Calculated properties

We ran DD-r2SCANH with spin-orbit coupling on AgK₂Sb in Cmcm and found that its computed E_gap is 2.06 eV.

When GeB₃₁P₃₂H in R3m (without spin polarization) is calculated with r2SCAN+rVV10, the computed E_gap is 0.80 eV.